Simulation summary

Compound  Space group  experiment  Theory  Result
Cu2SnS3 (dicopper tin trisulfide)  Cc  density = 4.708 g/cm³ (monoclinic, X-ray density)  DFT-r2SCAN  density 4.74 g/cm³; energy above competing phases 20 meV/atom; cohesive energy 3.72 eV/atom
RbTiBr3  Cmcm  -  r2SCAN+rVV10  largest atomic moment 1.43 μB; magnetisation 0.00 T; lead of parallel spins over the best other order -148 meV per magnetic atom